According to transition-state theory on optB88-vdW//r2SCAN+rVV10, tetrakis(ethylmethylamido)hafnium adsorbed on a full inhibitor layer of butylphosphonic acid (bound by BuPO3H2 → PC4H10O3* + ½ H2; 5.4 per nm²) on pristine W(110) (surface cell area 1.48 nm²) (remark: not checked against measurements; with estimated vibrations) has a log10 of the rate coefficient for molecular desorption in s⁻¹ at 150 °C of 9.9 and a log10 of the rate coefficient for molecular desorption in s⁻¹ at 250 °C of 12.0.

According to transition-state theory on rev-vdW-DF2//r2SCAN+rVV10, MoCl5 adsorbed on a full inhibitor layer of 3-hexyne (bound by hexyne + H* → C6H11*; 2.7 per nm²) on native oxide of molybdenum, modeled as amorphous MoO3 with 4.1 OH per nm² (surface cell area 1.46 nm²) (remark: not checked against measurements; one patch of a glass that a learned potential made; with estimated vibrations) has a log10 of the rate coefficient for molecular desorption in s⁻¹ at 250 °C of 13.0.